Calculated properties

| Formula | Space group | Theory | Remark | Most imaginary phonon frequency [cm-1] | Highest phonon frequency [cm-1] | Highest longitudinal phonon frequency at gamma [cm-1] |
|---|---|---|---|---|---|---|
| RbNbB2O6 | Pmn21 | r²SCAN | has imaginary modes | -42 | 1529 | 1529 |
| K3O8TmV2 | P-3m1, no. 164 | r²SCAN | has imaginary modes | -48 | 1012 | 1012 |